Calculated properties

1. bare Ir(111) surface, reaction Ru(EtCp)2 → Ru(EtCp)* + EtCp* (dissociative adsorption), in-plane supercell area 1.02 nm²: r2SCAN+rVV10 (remark: crowded by its periodic images) ZPE correction to the apparent activation barrier, measured from the separated reactants -0.15 eV
2. pristine Mo(110), C atom (in C8H21N2Si; bonded to 3 H and C; one of 6 alike) of reacted SiH2(NHtBu)2 (split into C8H21N2Si (on Mo) and H (on Mo)), 0.65 nm⁻² coverage: r2SCAN+rVV10 (remark: other products may be lower) minimum C–H bond length 1.09 Å, longest C–H bond length 1.10 Å, d(C–C) 1.52 Å, height z (z = 0 at the top heavy atom of the adsorbate-free surface) 3.3 Å
3. BiSbTe3 (P2/m), Ge on Te's site, an ordered alloy, on the 2n site with 1 Sb + 2 Bi neighbours at a mean 3.04 Å: r2SCAN+rVV10 with HSE06 band edges (remark: an unsure finite-size correction; spin-orbit coupling matters here, and is left out; this method missed its lab check) (0/2−) charge transition level above the VBM 0.09 eV, (0/2−) charge transition level below the CBM 0.52 eV
4. second transition state in the aqueous cleavage of the In-O bond of In(OH)2(H2O)-OSn(OH)3 (a cluster model of an oxide of In, Ga, Zn or Sn, such as IGZO or ITO) by HF, 3 further explicit waters, etchant at 1 mol/L, a path on which the metal first binds the new group; at this point: In-O breaks: B3LYP-D4/C-PCM magnitude of the imaginary wavenumber 58 1/cm
5. perovskite cell of 8 SrTiO3 units with co-substitution of 1 Sr by Ba and 1 Ti by Zr, one quasi-random cell, stress-free, space group R3: DFT-PBEsol (remark: not checked against measurements) lowest optical phonon frequency ω(Γ) for the 40-atom cell with no LO-TO correction 72 1/cm, maximum zone-center optical frequency ω_max for the 40-atom cell excluding LO-TO splitting 821 1/cm
6. Ni(iPr-dad)2 adsorbed on Ni/Si-terminated NiSi(111) precovered with 2.6 H per nm², 1.54 nm² cell, iPr-dad: 1,4-diisopropyl-1,4-diazabutadiene: optB88-vdW//rev-vdW-DF2 (remark: the same calculation in rev-vdW-DF2 missed its lab check on clean surfaces; it binds differently on the clean surface) change in adsorption energy relative to the clean surface (positive = weaker binding) 0.48 eV
7. cyclo[C(CH2CH3)CH(O)CHCHCH]_ads → cyclo[C(CHCH3)CH(O)CHCHCH]_ads + H_ads at the rhodium (100) surface: optB88-vdW//rev-vdW-DF2 (remark: not checked against measurements) reaction energy relative to isolated adsorbed species, without coadsorbate interactions -0.08 eV
8. 4H-SiC, Ru in an interstitial position, 4H polytype, charge -1, spin 1/2, about C1 symmetry, nucleus: Ru with 4 C at 2.00 to 2.17 Å and 6 Si at 2.16 to 2.48 Å, part of the defect and with the most spin: DD-PBE0 on HSE06 geometries (remark: not checked against measurements) ¹⁰¹Ru quadrupole coupling constant C_Q 101 MHz
9. reaction of HF2⁻ with SiF3-CF3 in water that breaks the Si-C bond (cluster model of an as-made or post-plasma low-k film), associative attack at 1 molar etchant, with 3 more water molecules included explicitly: LC-ωPBE-D3(BJ)/SMD//B3LYP-D4 (remark: this method missed its lab check) G_rel of the 1st intermediate (adduct, T = 25 °C, referenced to separated reactants) -65.9 kJ mol⁻¹, relative free energy ΔG of transition state 2 (Si–F bond making accompanied by 2 H transfers) at 25 °C with the separated reactants taken as zero -55.5 kJ mol⁻¹, ΔG of the second intermediate vs. separated reactants (adduct, 25 °C) -90.1 kJ mol⁻¹, Gibbs energy of the third transition state relative to the separated reactants (Si-C breaks and 2 H transfers, 25 °C) 25.9 kJ/mol, Gibbs energy ΔG of the post-reactive complex relative to the reactants at infinite separation (25 °C) -197.5 kJ mol⁻¹
10. MgO (Fm-3m), N on O's site next to N on O's site, charge +1, spin 1/2, about D2h symmetry, nucleus: N with 1 N at 1.47 Å and 4 Mg at 1.97 to 2.25 Å, part of the defect and with the most spin, mean of 2 alike: PBEsol on HSE06 geometries (remark: this charge is never the stable one) isotropic hyperfine parameter A_iso of ¹⁴N 7.65 MHz, axial part b of the ¹⁴N hyperfine interaction (A∥ = a_iso + 2b) 20.6 MHz, ¹⁴N nuclear quadrupole coupling constant -5.33 MHz, Voronoi spin population of the atom 0.407 electrons
11. aqueous oxidation of the Si-H bond of Si-H at a corner of a ten-atom cage cut from silicon and capped with H, as on a (111) face (a cluster model of silicon) by H2SO5, 3 extra waters included explicitly, relative to the preassociated etchant at 1 M, single-step oxidation path: ωB97M-V/SMD//B3LYP-D4 (remark: this method missed its lab check) reactant complex (RC) electronic energy relative to infinitely separated reactants -24.0 kJ mol⁻¹, electronic energy of the product complex relative to the isolated reactants -459.2 kJ mol⁻¹
12. a single Zn adatom at a close-packed step of Ag(100): transition-state theory on RPBE with r2SCAN+rVV10's prefactor (remark: the same calculation in r2SCAN+rVV10 missed its lab check on barriers) rate constant k(25 °C) per path for hops along the step's lower edge 8.5e+08 s⁻¹, rate constant k(100 °C) per path for hops along the step's lower edge 4.6e+09 s⁻¹, rate constant k(250 °C) per path for hops along the step's lower edge 3.1e+10 s⁻¹, rate constant k(400 °C) per path for hops along the step's lower edge 9.1e+10 s⁻¹
13. gaseous IrCp(CO)(NCMe), name: (acetonitrile)(carbonyl)(cyclopentadienyl)iridium: binary-encounter-Bethe (BEB) theory on G0W0 levels//ωB97X-D3(BJ) (remark: not checked against measurements) total electron impact ionisation cross-section at 8 eV 0.132 Å², total electron impact ionisation cross-section at 10 eV 1.12 Å², total electron impact ionisation cross-section at 12 eV 2.68 Å², total electron impact ionisation cross-section at 15 eV 5.56 Å², total electron impact ionisation cross-section at 20 eV 11.6 Å², total electron impact ionisation cross-section at 30 eV 20.3 Å²
14. dried amorphous SiO2 surface with strained, exposed Si and a free OH density of 1.4 nm⁻², C atom (in C2H6Al; bonded to 3 H and Al; one of 2 alike) of the adsorbed product of the step O-H* + AlMe3 → O-AlMe2* + CH4, 0.69 nm⁻² coverage: r2SCAN+rVV10 (remark: one small patch, and a learned potential made the glass; the surface is metastable, as it has a lower form; the product may have lower forms) minimum C–H bond length 1.09 Å, longest C–H bond length 1.10 Å, internuclear distance of the carbon-aluminum bond 1.95 Å, height z (z = 0 at the top heavy atom of the adsorbate-free surface) -0.7 Å
15. a shorted capacitor of tetragonal (P4mm) KNbO3 (001) between Co-ended CoAl(001) electrodes, 16 cation planes thick, ending in NbO2 below and KO above, CsCl-type CoAl strained to fit the film, abrupt single-domain model, polarized toward the top interface, reached by spontaneous reversal from the opposite polarity, planes counted from the interface that the polarization points away from: r2SCAN+rVV10 (remark: not checked against measurements) local density of states at the Fermi energy in cation plane 13 0.0049 per eV per cation, local density of states at the Fermi energy in cation plane 14 0.0011 per eV per cation, local density of states at the Fermi energy in cation plane 15 0.11 per eV per cation, local density of states at the Fermi energy in cation plane 16 0.020 per eV per cation
16. Ta (P42/mnm), dissolved Rh: RPBE on r2SCAN geometries (remark: the same calculation in r2SCAN missed its lab check) equilibrium interstitial diffusion activation energy Q, measured from its lowest-energy site 4.20 eV
17. zinc-blende GaAs (F-43m), Sn on As's site, charge 0, spin 1/2, about C1 symmetry, nucleus: As with 4 Ga at 2.45 to 2.48 Å, 3.98 Å from the atom with the most spin: PBEsol on HSE06 geometries (remark: probably depends on the cell's size; sensitive to the k-mesh) Voronoi spin population of the atom 0.042 electrons
18. encounter complex in the gas-phase silyl-transfer reaction between InCl3 and Si2Cl6 yielding In(SiCl3)Cl2 and SiCl4, multiplicity = 1: ωB97X-D3(BJ) separation of the silicon and chlorine atoms between which the reaction forms a bond 3.65 Å, Mayer bond index of the Si-Cl bond that the reaction creates 0.03
19. HfZrO4 (P21), Pb-for-Zr substitution, ordered phase of the alloy, optimal growth conditions for incorporation, chemical potentials of -1.39 eV (Pb) and -9.04 eV (Zr) relative to their elemental references: r2SCAN with HSE06 band edges (remark: not checked against measurements) ΔE_f(q = 0) with the Fermi energy at the VBM 0.99 eV, ΔE_f(q = -1) with the Fermi energy at the VBM 4.07 eV, ΔE_f(q = -2) with the Fermi energy at the VBM 6.91 eV, defect formation energy at mid-gap 0.99 eV
20. CH3CH(CH2)CH3 ligand loss, Al(CH3CH(CH2)CH3)2(C5H5)(ads) → Al(CH3CH(CH2)CH3)(C5H5)(ads) + CH3CH(CH2)CH3(ads), on the Al-terminated NiAl(100) surface: optB88-vdW//rev-vdW-DF2 (remark: the same calculation in rev-vdW-DF2 missed its lab check; a bond is so stretched that an adsorbate may be little more than its pieces; an adsorbate's ring lies on the surface, and has nearly left its metal) activation barrier relative to the adsorbed reactant 0.83 eV
21. Nb4N3 (I4/mmm), F bound to the Nb vacancy, lowest-energy Nb site, F coordinated by 5 Nb and 12 N: DFT-r2SCAN F vibrational energy ħω (lowest of three modes, frozen host lattice) 27 meV, ħω_2 of F in the frozen host (ω_1 ≤ ω_2 ≤ ω_3) 28 meV, highest vibrational mode energy ħω of F (host atoms fixed) 28 meV
22. hydroxylated m-HfO2(-111) with 2.3 terminal OH, 2.3 bridging OH and 2.3 H2O per nm², F atom (no bond to the surface; accepting an H bond from O) of reacted NF3 (split into FNO (with O from the slab, with no bond to the surface) and 2 × F (on Hf)), 0.76 nm⁻² coverage: r2SCAN on r2SCAN+rVV10 geometries (remark: other products may be lower; less sure, as electrons probably drifted into a level that the hole pulls down; a charge-transfer final state, so the main line may lie higher) Bader charge on F in the core-hole state, including the charge of the hole 0.05 e, extra electrons in the adsorbate's Bader volumes with the core hole relative to the ground state (overestimate of charge transfer) 0.42
23. clean β-Mo2N-structure W2N(001), tetragonal phase, ordered monolayer of the amine C6H7N (R-NH2 → RNH2*, R = phenyl), coverage 3.64 molecules nm⁻², 2 per surface cell: BEEF-vdW on rev-vdW-DF2 geometries (remark: not checked against measurements) work function of the bare surface 4.18 eV
24. V_O–H complex near the a-HfO2/a-Al2O3 interface, 5.0 Å deep in a-Al2O3, measured from interface 1: TASK (remark: one site in one model; the same calculation in HSE06 missed its lab check) (+1/-1) charge transition level above the a-HfO2 VBM 4.32 eV